## ZrAgGa in P-62m
r2SCAN results
colour CIELAB (L*): 79
colour CIELAB (a*): -1
colour CIELAB (b*): 0.00
colour CIELAB (C*): 1

## BaLa4Cr4TiO15 in C2/c, #15
r²SCAN+U results
energy above hull: 12 meV/atom
density: 6.61 g/cm³